Calculated properties

## CsAsF6 in R-3m
DFT-r2SCAN results
magnetization M: 0.00 Bohr magnetons per atom

## BaMgSbF in P4/nmm
DFT-r2SCAN results
magnetization M: 0.00 Bohr magnetons per atom

## Ti₂NiPt in Pmmn, orthorhombic
DFT-r2SCAN results
remark: the magnetic order is undecided
magnetization M: 0.00 Bohr magnetons per atom

## β-Mg₃As₂
r2SCAN+rVV10 results
magnetization M: 0.00 Bohr magnetons per atom

## KAlGe₂P₄ in I4̄m2, tetragonal
DFT-r2SCAN results
magnetization M: 0.00 Bohr magnetons per atom

## Y₃IrC in Cmcm, orthorhombic
DFT-r2SCAN results
remark: the magnetic order is undecided
magnetization M: 0.06 Bohr magnetons per atom

## Y₃ZnPO₃F₂ in R3̄m, rhombohedral
DFT-r2SCAN results
magnetization M: 0.00 Bohr magnetons per atom

## ordered BeTe₀.₂₅S₀.₇₅ in Pmn2₁, orthorhombic
DFT-r2SCAN results
magnetization M: 0.00 Bohr magnetons per atom

## ZnBeSe₂ in Pmc2₁, orthorhombic
DFT-r2SCAN results
magnetization M: 0.00 Bohr magnetons per atom

## Na2Ra2BaHgAs2S2 in P-3m1
DFT-r2SCAN results
magnetization M: 0.00 Bohr magnetons per atom

## Zr₈C₅O₄ in Immm, orthorhombic
DFT-r2SCAN results
magnetization M: 0.00 Bohr magnetons per atom

## NaHf3SnB5 in P-3m1
DFT-r2SCAN results
magnetization M: 0.00 Bohr magnetons per atom

## HfW₂O₈ in P3̄m1, trigonal
r2SCAN+U results
magnetization M: 0.00 Bohr magnetons per atom

## YInWO₆ in P2/c, monoclinic
DFT-r2SCAN results
magnetization M: 0.00 Bohr magnetons per atom

## ScZr₂Pd₂ in I4/mmm, tetragonal
DFT-r2SCAN results
magnetization M: 0.00 Bohr magnetons per atom

## CsNbTeO₆ in Imma, orthorhombic
DFT-r2SCAN results
magnetization M: 0.00 Bohr magnetons per atom

## Sr₃(BO₃)P in P6₃/mmc, hexagonal
DFT-r2SCAN results
magnetization M: 0.00 Bohr magnetons per atom

## Ga₂(SeO₄)₃ in R3̄, rhombohedral
DFT-r2SCAN results
magnetization M: 0.00 Bohr magnetons per atom

## ordered ScSe₀.₂₅S₀.₇₅ in Cmmm, orthorhombic
DFT-r2SCAN results
magnetization M: 0.00 Bohr magnetons per atom

## MgCr9Te10 in P-3m1
DFT-r2SCAN results
magnetization M: 1.80 Bohr magnetons per atom

## Hf₂Ta₁₃Hg₃ in Cmm2, orthorhombic
DFT-r2SCAN results
magnetization M: 0.00 Bohr magnetons per atom

## B1 SrO
r2SCANh results
magnetization M: 0.00 Bohr magnetons per atom

## PbGe15O32 in C2
r2SCANh results
magnetization M: 0.00 Bohr magnetons per atom

## Ir2Zn2B in Immm
BEEF-vdW results
magnetization M: 0.00 Bohr magnetons per atom